DFT results

Crystal; Symmetry; Case; Functional; Remark; Result
6H-perovskite Ba3CaRu2O9; -; tellurium-on-ruthenium substitution, substitution level 1/4; PBEsol; not the ground state; "total spin moment m_s of the cell 6 μ_B; max. atomic spin moment m_s 1.368 μ_B"
Fe8Pt6CoPd; P-1; -; r²SCAN; -; max. atomic spin moment m_s 3.339 μ_B
TiPtO4; I4_1md; (100) surface, slab thickness = 9.7 Å; vdW-DF2; -; vacuum work function 7.01 eV
ditungsten boride; I4/mcm; aluminum-on-tungsten substitution, substitution level 1/16; AM05; doubtful: it includes the strain energy of another functional's geometry; energy of substitution 0.32 eV
Ta4AlS8; F-43m; vanadium-on-tantalum substitution, 6.25% V doping; PBEsol; -; "a-axis lattice constant 9.862 angstrom; avg. dopant–NN distance (9 neighbors) 2.576 angstrom; ΔV_atom/V_atom -0.613 %"
NbWS3Se; -; bromine-on-selenium substitution in a sheet, substitution level 1/6; HSE06; doubtful; vacuum work function 6.03 eV
Rb2WF4Cl2; C2/m; -; r²SCAN; -; "a-axis lattice constant 12.12 angstrom; b-axis lattice constant 6.276 angstrom; c 5.071 angstrom"
AlGa; R-3m; biaxially strained by -1.5% in the (0001) plane ({111} in cubic notation); r²SCAN; doubtful; DOS within ~0.4 eV of E_F 0.372 states/eV per atom
CsMgBi; P4/nmm; (100) surface, 10.0 Å film; HSE06; -; CBM depth below vacuum 2.29 eV
Ta2Nb2Mn; I4/mmm; neutral vacancy on the niobium sublattice, supercell size: 25 atoms; SCAN; -; DOS within ~0.4 eV of E_F 0.824 states/eV per atom
LuScHfO5; Cmc21; Cl substituting for O (site 2 of 5), 1 in 20; r²SCAN; -; "total spin moment m_s of the cell 1 μ_B; max. atomic spin moment m_s 0.063 μ_B"
GaAl2Sb3; Cc; (010) surface, 13.0 Å film; r²SCAN; -; calculated minimum direct band gap 1.295 eV